DFT results

Calculations on holes in Ag3VO4 (I-42m) with r²SCAN+SOC (remark: The undoped crystal's own electrons and holes change the coefficient by 10 μV/K or more up to 10¹⁸ per cm³ at 600 K and up to 10¹⁹ at 900 K, and the second set's often at heavier doping and lower temperature too. Those values, of which some even have their sign reversed, hang on the gap, and on giving electrons and holes the same relaxation time. r2SCAN usually makes a gap too narrow. HSE06 gives these bands a gap of 1.98 eV) yield a thermoelectric power (TEP) at 900 K with doping of 1e+18 per cubic centimetre of -233 μV/K, a thermoelectric power (TEP) at 900 K with doping of 1e+19 per cubic centimetre of 450 μV/K, a thermoelectric power (TEP) at 900 K with doping of 1e+20 per cubic centimetre of 407 μV/K and a thermoelectric power (TEP) at 900 K with doping of 1e+21 per cubic centimetre of 213 μV/K.
Calculations on mobile electrons in CdSbS$_2$Br (C2/m) with r²SCAN+SOC yield a thermoelectric power (TEP) at 900 K with doping of 1e+18 per cubic centimetre of -648 μV/K, a thermoelectric power (TEP) at 900 K with doping of 1e+19 per cubic centimetre of -449 μV/K, a thermoelectric power (TEP) at 900 K with doping of 1e+20 per cubic centimetre of -251 μV/K and a thermoelectric power (TEP) at 900 K with doping of 1e+21 per cubic centimetre of -52 μV/K.
Calculations on p-type carriers in Mg$_8$ZnN$_6$ (P6$_3$/mcm) with HSE06+SOC yield a thermoelectric power (TEP) at 900 K with doping of 1e+18 per cubic centimetre of 784 μV/K, a thermoelectric power (TEP) at 900 K with doping of 1e+19 per cubic centimetre of 585 μV/K, a thermoelectric power (TEP) at 900 K with doping of 1e+20 per cubic centimetre of 387 μV/K and a thermoelectric power (TEP) at 900 K with doping of 1e+21 per cubic centimetre of 188 μV/K.
With r²SCAN+SOC, we obtain for mobile electrons in Mg$_3$WO$_6$ (R$\bar{3}$) (remark: The electrons are so heavy that they may hop rather than move in bands, which the calculation assumes) a thermoelectric power (TEP) at 900 K with doping of 1e+18 per cubic centimetre of -846 μV/K, a thermoelectric power (TEP) at 900 K with doping of 1e+19 per cubic centimetre of -648 μV/K, a thermoelectric power (TEP) at 900 K with doping of 1e+20 per cubic centimetre of -449 μV/K and a thermoelectric power (TEP) at 900 K with doping of 1e+21 per cubic centimetre of -250 μV/K.